r²SCAN+rVV10 gives thallium lanthanum neodymium telluride (Tl3La2NdTe6) (space group C2/m) a valence-band separation E_v1 − E_v2 of 0.85 eV.
DFT-r2SCAN gives Tb2O2Te (space group I4/mmm) a valence-band separation E_v1 − E_v2 of 1.35 eV.
r²SCAN+rVV10 gives C4H6O2S2 (space group P-1) a valence-band separation E_v1 − E_v2 of 0.05 eV.
DFT-r2SCAN gives InGeSbO6 (space group P42nm) a valence-band separation E_v1 − E_v2 of 0.29 eV.
DFT-r2SCAN gives LaY3O6 (space group Ia-3) a valence-band separation E_v1 − E_v2 of 0.00 eV.
r²SCAN+rVV10 gives C24H28N2 (space group P-1) a valence-band separation E_v1 − E_v2 of 0.40 eV.
DFT-r2SCAN gives HfSnF6 (space group C2/m) a valence-band separation E_v1 − E_v2 of 2.89 eV.
r²SCAN+rVV10 gives PtTeCl2 (space group P21/m) a valence-band separation E_v1 − E_v2 of 0.39 eV.